First-principles data

substrate-free HfO2 film 6 cation layers thick, cut parallel to the (001) plane of the tetragonal P42/nmc crystal, indexing cell 3.6 Å × 3.6 Å × 5.2 Å, HF uptake of 1 per 25 Å² per side by PBEsol on r2SCAN+rVV10 geometries (remark: not checked against measurements; the film left that phase as it relaxed, and what it became depends on the search; the bare film is only metastable) => adsorption energy per HF relative to the bare film (negative if favorable) -2.673 eV
isolated slab with 8 metal-atom layers built from bulk ferroelectric Pca21 Hf0.5Zr0.5O2 in the (101) orientation, polarization along the c axis, alternating Hf/Zr layers, coverage of 3 HF per 37 Å² on each surface by LDA on r2SCAN+rVV10 geometries (remark: not checked against measurements; includes the effect of the field from its faces' net charge; the bare film is only metastable; it may have no barrier to the lower form; only metastable) => adsorption energy per HF relative to the bare film (negative if favorable) -2.186 eV